DFT results

Task: estimate the HSE result for neutral antisite Sb on the In sublattice (site 2 of 4) in In6AsSb5 (Amm2, orthorhombic) (24-atom cell, from the pure elements) (remark: doubtful: it includes the strain energy of another functional's geometry).
Answer: formation energy E_f 0.5 eV

Task: estimate the HSE result for neutral antisite Te on the Ga sublattice (site 5 of 5) in a sheet of InGa5Te3Se3 (36-atom cell, from the pure elements) (remark: doubtful: it includes the strain energy of another functional's geometry).
Answer: formation energy E_f 2.6 eV

Task: estimate the HSE result for neutral antisite P on the Mn sublattice in MnNi5P (P4/mmm, tetragonal) (28-atom cell, from the pure elements) (remark: doubtful: it includes the strain energy of another functional's geometry).
Answer: formation energy E_f -0.1 eV

Q: What does PET-OMat-S (machine-learned potential) give for a neutral vacant Ga site (site 6 of 6) in Ga6Se5S (P3m1, trigonal) (36-atom cell, from the pure elements) (remark: doubtful: it includes the strain energy of another functional's geometry)?
A: The formation energy E_f is 2.4 eV.

Q: What does r²SCAN give for a neutral vacant Ga site (next to 4 P) in Ga2PAs (P-4m2, tetragonal) (32-atom cell, from the pure elements) (remark: doubtful)?
A: The formation energy E_f is 4.5 eV.

Q: What does SevenNet-l3i5 (machine-learned potential) give for a neutral Sr interstitial in SrPtCuZn (R3m) (32-atom cell, from the pure elements)?
A: The formation energy E_f is 1.0 eV.

Q: What does PET-OMat-S (machine-learned potential) give for a neutral vacant Sr site in SrCa2YSe4 (P2/m, monoclinic) (32-atom cell, from the pure elements)?
A: The formation energy E_f is 1.6 eV.

Task: estimate the LDA result for a neutral vacant O site (5-fold site) in CaH2O2-II (40-atom cell, from the pure elements) (remark: doubtful: it includes the strain energy of another functional's geometry).
Answer: formation energy E_f 4.8 eV

Q: What does r²SCAN give for neutral interstitial Nb in Fr2NbF6 (P-3m1, trigonal) (27-atom cell, from the pure elements) (remark: doubtful: it includes the strain energy of another functional's geometry)?
A: The formation energy E_f is 4.9 eV.

Q: What does r2SCAN+SOC give for a neutral vacant Sr site in SrHfZr2N4 (R3m, rhombohedral) (32-atom cell, from the pure elements) (remark: doubtful: it includes the strain energy of another functional's geometry)?
A: The formation energy E_f is 1.0 eV.

Q: What does MACE-MPA-0 (machine-learned potential) give for a neutral O interstitial in CaSnBr4 (C2/m, monoclinic) (36-atom cell, from the pure elements) (remark: doubtful: it includes the strain energy of another functional's geometry)?
A: The formation energy E_f is -0.1 eV.

Task: estimate the MS1 result for a neutral vacant Ca site in SrCaBi6 (P4/mmm, tetragonal) (32-atom cell, from the pure elements) (remark: doubtful: it includes the strain energy of another functional's geometry).
Answer: formation energy E_f 2.0 eV

Q: What does r2SCAN+D3(BJ) give for a neutral vacant Pd site (site 1 of 4) in Nb2VPd9 (P4/mmm, tetragonal) (24-atom cell, from the pure elements) (remark: doubtful: it includes the strain energy of another functional's geometry)?
A: The formation energy E_f is 2.4 eV.

Task: estimate the N12 result for a neutral S interstitial in Y2MnZrS6 (R3) (30-atom cell, from the pure elements) (remark: doubtful: it includes the strain energy of another functional's geometry).
Answer: formation energy E_f 0.5 eV

Task: estimate the GGA-PBEsol result for a neutral vacant K site (next to 2 F and 4 H) in K4H3F (Pm-3m, cubic) (32-atom cell, from the pure elements).
Answer: formation energy E_f 3.2 eV

Task: estimate the MACE-MPA-0 (machine-learned potential) result for neutral antisite Ge on the Pt sublattice in Pt3Pd3GeSi2 (P3, trigonal) (27-atom cell, from the pure elements).
Answer: formation energy E_f 2.2 eV